We ran BEEF-vdW on the (10-11) facet of HfNi₆Ge₆ (P6/mmm, #191) (7.6 Å thick film) and found that its WF is 4.8 eV.
We ran HSE on the (101) surface of Ga8Sn (I4/mmm) (8.0 Å film) and found that its WF is 4.2 eV.